DFT results

Formula & Case & Functional & Result \\
\hline
fourth transition state in the aqueous cleavage of the Ge-O bond of Ge(OH)2F-OGe(OH)3 (a cluster model of GeO2) by HF & 3 further explicit waters, etchant at 1 mol/L, associative path; at this point: H transfer & B3LYP-D4/C-PCM & length of the Ge–O bond to the leaving group 1.833 Å; absolute value of the imaginary frequency 536 1/cm \\
the second transition state in the aqueous cleavage of the Ge-O bond of Ge(OH)3-OGeH3 (a cluster model of GeO2) by HF with H3O⁺ & 3 further explicit waters, etchant at 1 mol/L, its parts already together, associative path; at this point: 2 H transfers & B3LYP-D4/C-PCM & length of the Ge–O bond to the leaving group 1.845 Å; absolute value of the imaginary frequency 480 1/cm \\
fourth intermediate in the aqueous cleavage of the Ge-O bond of Ge(OH)F2-OGe(OH)3 (a cluster model of GeO2) by water & 3 further explicit waters, in pure water, associative path; at this point: adduct & B3LYP-D4/C-PCM & length of the Ge–O bond to the leaving group 2.108 Å \\
second intermediate in the aqueous cleavage of the Ge-O bond of GeCl2(OH)-OGeH3 (a cluster model of GeO2) by F⁻ & 3 further explicit waters, etchant at 1 mol/L, associative path; at this point: adduct & B3LYP-D4/C-PCM & length of the Ge–O bond to the leaving group 1.835 Å; new Ge–F bond length 1.845 Å; new bond–leaving group bond angle 91 degrees \\
fourth intermediate in the aqueous cleavage of the Ge-O bond of Ge(OH)2F-OSiH3 (a cluster model of SiGe's oxide) by HF with H3O⁺ & 3 further explicit waters, etchant at 1 mol/L, its parts already together, associative path; at this point: adduct & B3LYP-D4/C-PCM & length of the Ge–O bond to the leaving group 1.938 Å \\
the second intermediate in the aqueous cleavage of the Ge-O bond of Ge(OH)F2-OGe(OH)3 (a cluster model of GeO2) by HF & 3 further explicit waters, etchant at 1 mol/L, associative path; at this point: adduct & B3LYP-D4/C-PCM & length of the Ge–O bond to the leaving group 1.862 Å \\
Ge(OH)$_{3}$-OSi(OH)$_{3}$ (solvent: water) & prior to attack on the bond marked by the dash & B3LYP-D4/C-PCM & length of the Ge–O bond to the leaving group 1.778 Å \\
fourth transition state in the aqueous cleavage of the Ge-O bond of Ge(OH)3-OGeH3 (a cluster model of GeO2) by water & 3 further explicit waters, in pure water, associative path; at this point: Ge-O breaks & B3LYP-D4/C-PCM & length of the Ge–O bond to the leaving group 2.375 Å; absolute value of the imaginary frequency 74 1/cm \\
gaseous GeOCl⁺ & singlet, cation of: chlorooxogermanium & ωB97X-D3(BJ) & Ge–O distance 1.589 Å; Ge–Cl distance 2.006 Å; Cl–Ge–O angle 180 degrees \\
second transition state for Ge–O bond breaking in GeO$_{2}$ wet etching by aqueous HF with H$_{3}$O⁺ (cluster model Ge(OH)$_{2}$F-OGe(OH)$_{3}$) & 3 further explicit waters, etchant at 1 mol/L, its parts already together, associative path; at this point: H transfer & B3LYP-D4/C-PCM & length of the Ge–O bond to the leaving group 1.936 Å; absolute value of the imaginary frequency 484 1/cm \\
first transition state for Ge-O bond cleavage by F⁻ in the GeO$_{2}$ cluster model Ge(OH)$_{2}$F-OGe(OH)$_{3}$ in water & 3 further explicit waters, etchant at 1 mol/L, associative path; at this point: Ge-F forms & B3LYP-D4/C-PCM & length of the Ge–O bond to the leaving group 1.759 Å; absolute value of the imaginary frequency 77 1/cm; length of the forming Ge–F bond 2.634 Å; angle θ between the incipient bond and the bond to the leaving group (LG) 84 degrees \\
second intermediate species formed as HF splits the germanium–oxygen bond of Ge(OH)$_{3}$-OGeH$_{3}$ (a cluster mimicking GeO$_{2}$) in aqueous solution & 3 further explicit waters, etchant at 1 mol/L, associative path; at this point: adduct & B3LYP-D4/C-PCM & length of the Ge–O bond to the leaving group 1.941 Å; new Ge–F bond length 1.858 Å; new bond–leaving group bond angle 179 degrees \\
second intermediate in the aqueous cleavage of the Ge-O bond of Ge(OH)3-OGeH3 (a cluster model of GeO2) by F⁻ & 3 further explicit waters, etchant at 1 mol/L, associative path; at this point: adduct & B3LYP-D4/C-PCM & length of the Ge–O bond to the leaving group 2.147 Å; new Ge–F bond length 1.857 Å; new bond–leaving group bond angle 169 degrees \\
fourth transition state in the aqueous cleavage of the Ge-O bond of Ge(OH)F2-OGe(OH)3 (a cluster model of GeO2) by H3PO4 & 3 further explicit waters, etchant at 1 mol/L, associative path; at this point: 2 H transfers & B3LYP-D4/C-PCM & length of the Ge–O bond to the leaving group 2.034 Å; absolute value of the imaginary frequency 616 1/cm \\
the first intermediate in the aqueous cleavage of the Ge-O bond of GeCl3-OGeH3 (a cluster model of GeO2) by acid hydrolysis with H3O⁺ & 3 further explicit waters, etchant at 1 mol/L, associative path; at this point: adduct & B3LYP-D4/C-PCM & length of the Ge–O bond to the leaving group 1.785 Å \\
fourth intermediate in the aqueous cleavage of the Ge-O bond of Ge(OH)F2-OGe(OH)3 (a cluster model of GeO2) by H3PO4 & 3 further explicit waters, etchant at 1 mol/L, associative path; at this point: adduct & B3LYP-D4/C-PCM & length of the Ge–O bond to the leaving group 2.176 Å \\
fourth transition state in the aqueous cleavage of the Ge-O bond of GeF3-OSiH3 (a cluster model of SiGe's oxide) by HF2⁻ & 3 further explicit waters, etchant at 1 mol/L, associative path; at this point: Ge-O breaks & B3LYP-D4/C-PCM & length of the Ge–O bond to the leaving group 3.351 Å; absolute value of the imaginary frequency 55 1/cm \\
the third transition state in the aqueous cleavage of the Ge-O bond of GeCl(OH)2-OGeH3 (a cluster model of GeO2) by HF2⁻ & 3 further explicit waters, etchant at 1 mol/L, associative path; at this point: Ge-O breaks & B3LYP-D4/C-PCM & length of the Ge–O bond to the leaving group 2.845 Å; absolute value of the imaginary frequency 58 1/cm \\
first intermediate of Ge–O bond scission in Ge(OH)$_{3}$-OGe(OH)$_{3}$ (GeO$_{2}$ cluster model) by H$_{2}$SO$_{4}$ in water & 3 further explicit waters, etchant at 1 mol/L, its parts already together, associative path; at this point: adduct & B3LYP-D4/C-PCM & length of the Ge–O bond to the leaving group 1.775 Å \\
gaseous Ge(dmap)2 & dmap: 1-dimethylamino-2-propoxo & PBE0-D3(BJ) & Ge-L bond length (L bound through O) 1.870 Å; Ge-L bond length (L bound through N) 2.388 Å; IAO net atomic charge on the central germanium atom 0.66 e; QTAIM charge on the central Ge 1.25 e \\
first transition state in the aqueous cleavage of the Ge-O bond of Ge(OH)3-OH by HF & 3 further explicit waters, etchant at 1 mol/L, associative path; at this point: Ge-F forms and 2 H transfers & B3LYP-D4/C-PCM & length of the Ge–O bond to the leaving group 1.790 Å; absolute value of the imaginary frequency 139 1/cm; length of the forming Ge–F bond 2.394 Å; angle θ between the incipient bond and the bond to the leaving group (LG) 175 degrees \\
GeO$_{2}$ model cluster GeF$_{3}$-OGe(OH)$_{3}$ at the third transition state of its germanium–oxygen bond cleavage by HF in aqueous medium & 3 further explicit waters, etchant at 1 mol/L, associative path; at this point: H transfer & B3LYP-D4/C-PCM & length of the Ge–O bond to the leaving group 1.921 Å; absolute value of the imaginary frequency 438 1/cm \\
the first transition state in the aqueous cleavage of the Ge-O bond of Ge(OH)3-OSiH3 (a cluster model of SiGe's oxide) by HF with H3O⁺ & 3 further explicit waters, etchant at 1 mol/L, its parts already together, associative path; at this point: Ge-F forms and H transfer & B3LYP-D4/C-PCM & length of the Ge–O bond to the leaving group 1.794 Å; absolute value of the imaginary frequency 134 1/cm; length of the forming Ge–F bond 2.409 Å; angle θ between the incipient bond and the bond to the leaving group (LG) 178 degrees \\
first intermediate in the aqueous cleavage of the Ge-O bond of Ge(OH)3-OSi(OH)3 (a cluster model of SiGe's oxide) by HCl & 3 further explicit waters, etchant at 1 mol/L, its parts already together, associative path; at this point: adduct & B3LYP-D4/C-PCM & length of the Ge–O bond to the leaving group 1.784 Å; new Ge–Cl bond length 2.532 Å; new bond–leaving group bond angle 89 degrees \\